When substitutional C on the N site next to substitutional C on the N site in AlN (charge -1, spin 1/2, about Cs symmetry, nucleus: Al with 1 C at 1.91 Å and 3 N at 1.91 to 1.93 Å, 1.91 Å from the atom with the most spin) is calculated with r²SCAN on HSE06 geometries, the ²⁷Al quadrupolar coupling constant is -7.75 MHz and the integrated spin magnetization in the atom's Voronoi volume is 0.001 electrons.
When substitutional Hf on the Al site next to substitutional F on the O site in theta-Al2O3 (charge -1, spin 1/2, on the O site with 3 Al at a mean 1.83 Å and the Al site with 6 O at a mean 1.93 Å, about C1 symmetry, nucleus: Al with 3 O at 1.80 to 1.89 Å, 2.8 Å from the atom with the most spin) is calculated with PBEsol on HSE06 geometries, the ²⁷Al quadrupolar coupling constant is -10.7 MHz and the integrated spin magnetization in the atom's Voronoi volume is 0.102 electrons.
We ran PBEsol on HSE06 geometries on Al on Ge's site next to a vacancy of O in rutile GeO2 (space group P42/mnm) (charge 0, spin 1/2, about C2v symmetry, nucleus: Al with 5 O at 1.77 to 1.86 Å, part of the defect, 3.72 Å from the atom with the most spin) (remark: this charge is never the stable one) and found that its ²⁷Al quadrupolar coupling constant is 5.63 MHz and its integrated spin magnetization in the atom's Voronoi volume is 0.030 electrons.
We ran PBEsol on HSE06 geometries on substitutional Y on the Hf site next to substitutional Al on the Hf site in ferroelectric orthorhombic HfO2 (charge -1, spin 1/2, about C1 symmetry, nucleus: Al with 6 O at 1.90 to 2.04 Å, part of the defect, 1.9 Å from the atom with the most spin) (remark: this charge is never the stable one; the electron may be partly the host's own) and found that its ²⁷Al quadrupolar coupling constant is -4.90 MHz and its integrated spin magnetization in the atom's Voronoi volume is -0.007 electrons.